Calculated properties

full-Heusler ScNi2Sn
functional: phonons alone in r²SCAN, at 300 K
electron mean free path λ at 300 K (r2SCAN): 3.7 nm